Computed values

Q: What does LDA give for Sn$_{2}$NbHfS$_{8}$ (Cm)?
A: The volume per atom is 20.9 Å³/atom.

Task: estimate the PET-MAD-S 1.6 (machine-learned potential) result for Mg$_{5}$Cd$_{3}$ (Pmm2).
Answer: volume per atom 21.4 Å³/atom

Q: What does LDA give for Ni4NbGe3 (Pm)?
A: The volume per atom is 12.7 Å³/atom.

Task: estimate the rigid-ion Morse (force field) result for GeSiO$_{4}$ (F-43m).
Answer: volume per atom 18.9 Å³/atom

Task: estimate the PBEsol result for SiGe (Cm) ((001) in-plane biaxial strain of +2.4%).
Answer: volume per atom 22.2 Å³/atom

Task: estimate the PBEsol result for Ni$_{6}$CoMn (P4/mmm) (ε_[001] = -2%, uniaxial).
Answer: volume per atom 10.6 Å³/atom

Q: What does MACE-MPA-0+D3(BJ) (machine-learned potential) give for BaSrZr2O6 (Cmmm)?
A: The volume per atom is 14.7 Å³/atom.

Task: estimate the PET-OMAD-S (machine-learned potential) result for ZnPbSSe (P3m1) (external pressure of 2 GPa).
Answer: volume per atom 26.2 Å³/atom

Q: What does LDA give for B2 AuMn?
A: The volume per atom is 14.7 Å³/atom.

Task: estimate the PBE result for Sn$_{3}$GeO$_{8}$ (Cmmm).
Answer: volume per atom 11.9 Å³/atom

Q: What does PBE+D3 give for BiLiCs$_{2}$Br$_{6}$ (Fm-3m)?
A: The volume per atom is 35.5 Å³/atom.

Task: estimate the Stillinger-Weber (force field) result for Zn$_{6}$SSe$_{3}$Te$_{2}$ (P3m1) (external pressure of 3 GPa).
Answer: volume per atom 23.5 Å³/atom

Q: What does r²SCAN give for W2MoN3 (Amm2) (+2% biaxial strain in the (001) plane)?
A: The volume per atom is 10.5 Å³/atom.

Q: What does PBE give for Hf3ZrN4 (Pm-3m)?
A: The volume per atom is 11.8 Å³/atom.

Q: What does PBE give for TiNbV2N4 (P3m1) (-1.5% biaxial strain in the (0001) plane)?
A: The volume per atom is 10.9 Å³/atom.

Q: What does PET-MAD-S 1.6 (machine-learned potential) give for Ti$_{3}$ZrSi$_{2}$Ge$_{2}$ (Pmmm)?
A: The volume per atom is 16.1 Å³/atom.

Q: What does SCAN give for Sn$_{4}$Cu$_{2}$AuNi (P3m1)?
A: The volume per atom is 18.6 Å³/atom.

Q: What does LDA give for SnZnN$_{2}$ (P-6m2)?
A: The volume per atom is 12.5 Å³/atom.

Task: estimate the PET-OMat-S (machine-learned potential) result for NiRuV$_{2}$Si$_{2}$ (R3m).
Answer: volume per atom 14.9 Å³/atom

Q: What does PBE give for Ni$_{2}$BaAs$_{2}$ (C2/m)?
A: The volume per atom is 20.5 Å³/atom.

Task: estimate the LDA result for Ni$_{2}$PtCoSi$_{4}$ (Pm) ((001) in-plane biaxial strain of +2.4%).
Answer: volume per atom 12.6 Å³/atom

Task: estimate the PET-OMat-S (machine-learned potential) result for Al$_{2}$InN$_{3}$ (P3m1) (ε_[11-20] = +3%, uniaxial).
Answer: volume per atom 12.5 Å³/atom

Q: What does PET-OMAD-S (machine-learned potential) give for Cu3Te2 (P4mm)?
A: The volume per atom is 18.8 Å³/atom.

Task: estimate the PET-MAD-S 1.6 (machine-learned potential) result for NbRuP$_{2}$ (P3m1) (external pressure of 6 GPa).
Answer: volume per atom 16.2 Å³/atom